{"formula": "ordered LiGaSe₁.₅Te₀.₅", "sg": "C2, #5", "xc": "r2SCAN meta-GGA", "d_min(Li–first shell) [angstrom]": 2.543, "d_max from Li to its first coordination shell [angstrom]": 2.745}